First-principles data

PBE+D3(BJ) predicts that a sheet of 3R-MoSe2 in R3m (2 layers) has a reciprocal of the direction-averaged inverse hole effective mass of 1.316 m₀.